Computed values

Compound & Space group & Theory & Highest polar longitudinal frequency [cm-1] \\
\hline
V$_{2}$TiO$_{4}$ & Fd$\bar{3}$m & PBEsol+U & 728 \\
SrFe(SeO4)2 & P-1 & r2SCAN+U and HSE06 & 914 \\
Cs2KTiF6 & Immm & r2SCAN+U and HSE06 & 561 \\
InNaS$_{2}$ & R$\bar{3}$m & DFT-r2SCAN & 316 \\
Li$_{2}$GeF$_{6}$ & P4$_{2}$/mnm & DFT-r2SCAN & 686 \\
MnFe(PO4)2 & Pmn21 & r2SCAN+U and HSE06 & 1226 \\
ReK$_{2}$F$_{6}$ & P$\bar{3}$m1 & r2SCAN and HSE06 & 602 \\
LaSr$_{2}$SbO$_{6}$ & P2$_{1}$/c & DFT-r2SCAN & 680 \\
trirutile Fe$_{2}$LiF$_{6}$ & P4$_{2}$nm & r2SCAN+U and HSE06 & 598 \\
GaF$_{2}$ & C2/c & DFT-r2SCAN & 581 \\
Ba2AuSb & Fm-3m & r2SCAN and r2SCAN+rVV10 & 130 \\
SrZn2As2 & P-3m1 & DFT-r2SCAN & 228 \\